{"formula": "alpha-Al2O3", "sg": "No. 167", "case": "yttrium incorporated on the aluminum sublattice adjacent to gallium incorporated on the aluminum sublattice, charge -1, spin 1/2, about C1 symmetry, nucleus: O with 3 Al at 1.82 to 2.01 Å, 2.27 Å from the atom with the most spin", "xc": "PBEsol on HSE06 geometries", "remark": "this charge is never the stable one", "¹⁷O isotropic hyperfine coupling constant [MHz]": -75.6, "¹⁷O dipolar hyperfine coupling T (A∥ = a_iso + 2T) [MHz]": -8.08, "¹⁷O nuclear quadrupole coupling e²Qq/h [MHz]": 1.89, "∫(ρ↑ − ρ↓) dV over the atom's Voronoi cell [electrons]": 0.062}
{"formula": "ferroelectric orthorhombic HfO2", "case": "oxygen self-interstitial adjacent to zirconium incorporated on the hafnium sublattice, charge +1, spin 1/2, about C1 symmetry, nucleus: O with 2 Hf at 2.04 to 2.15 Å and 1 Zr at 2.18 Å, 2.44 Å from the atom with the most spin", "xc": "r²SCAN on HSE06 geometries", "remark": "this charge is never the stable one; the electron may be partly the host's own; in a test radical the isotropic part was over 25% off the all-electron value", "¹⁷O isotropic hyperfine coupling constant [MHz]": -8.48, "¹⁷O dipolar hyperfine coupling T (A∥ = a_iso + 2T) [MHz]": -10.8}